Computed values

Compound	Symmetry	Theory	ΔHf [eV per atom]
C16H12ClFO2S	P-1, #2	r2SCAN+rVV10	-0.2